{"formula": "Ge3Si3N8", "sg": "Pm, No. 6", "case": "neutral V_Si (site 3 of 3), 28-atom supercell", "xc": "PBEsol", "total spin magnetic moment of the cell [μ_B]": 4}
{"formula": "InS (indium(II) sulfide)", "sg": "P63/mmc, No. 194", "case": "Sn_In, 1/16 substitution", "xc": "LDA", "remark": "doubtful: the moment doesn't fit the electron count, so bands are partly filled on this k-mesh", "total spin magnetic moment of the cell [μ_B]": 0.550, "maximum site-projected spin moment [μ_B]": 0.125}
{"formula": "MgAl2SiO6", "sg": "P-3m1, No. 164", "case": "neutral Mg_Al, 40-atom supercell", "xc": "PBE+D3(BJ)", "remark": "doubtful", "total spin magnetic moment of the cell [μ_B]": 0.372, "maximum site-projected spin moment [μ_B]": 0.186}
{"formula": "InGa4Sb5", "sg": "Cm, No. 8", "case": "neutral H_i, 30-atom supercell", "xc": "PBE+D3(BJ)", "remark": "doubtful", "total spin magnetic moment of the cell [μ_B]": 0.387, "maximum site-projected spin moment [μ_B]": 0.160}
{"formula": "WMoO6", "sg": "Pc", "case": "Ta substituting for W, 1 in 4", "xc": "PBEsol", "remark": "doubtful: the moment doesn't fit the electron count, so bands are partly filled on this k-mesh", "total spin magnetic moment of the cell [μ_B]": 0.530, "maximum site-projected spin moment [μ_B]": 0.054}
{"formula": "rutile vanadium(IV) oxide", "case": "neutral v_O, 24-atom supercell", "xc": "PBEsol", "remark": "doubtful", "total spin magnetic moment of the cell [μ_B]": 8.043}
{"formula": "GaAlP2", "sg": "R3m, No. 160", "case": "neutral V_Ga, 28-atom supercell", "xc": "PBE", "remark": "doubtful: the moment doesn't fit the electron count, so bands are partly filled on this k-mesh", "total spin magnetic moment of the cell [μ_B]": 1.671, "maximum site-projected spin moment [μ_B]": 0.211}
{"formula": "CsBC7", "sg": "Amm2, No. 38", "case": "neutral V_B, 36-atom supercell", "xc": "PBEsol", "total spin magnetic moment of the cell [μ_B]": 1, "maximum site-projected spin moment [μ_B]": 0.311}
{"formula": "NiO (nickel monoxide)", "sg": "Fm-3m, No. 225", "case": "Cu_Ni, Cu doping level: 25%", "xc": "HSE06", "remark": "not the ground state", "total spin magnetic moment of the cell [μ_B]": 6.163, "maximum site-projected spin moment [μ_B]": 1.752}
{"formula": "Cu2FeSnS4 (copper iron tin sulphide)", "sg": "Fmm2, No. 42", "case": "Ga_Sn, 1/4 substitution", "xc": "PBEsol", "remark": "doubtful", "total spin magnetic moment of the cell [μ_B]": 0.114, "maximum site-projected spin moment [μ_B]": 2.921}
{"formula": "Sc3In2N5", "sg": "R-3m", "case": "neutral N vacancy (site 3 of 3), 30-atom cell", "xc": "PBEsol", "remark": "doubtful", "total spin magnetic moment of the cell [μ_B]": 0.398, "maximum site-projected spin moment [μ_B]": 0.055}
{"formula": "W2MoS3Se3", "case": "P_Se (site 3 of 3) in a sheet, P doping level: 16.7%", "xc": "r²SCAN", "remark": "doubtful: the moment doesn't fit the electron count, so bands are partly filled on this k-mesh", "total spin magnetic moment of the cell [μ_B]": 0.557, "maximum site-projected spin moment [μ_B]": 0.080}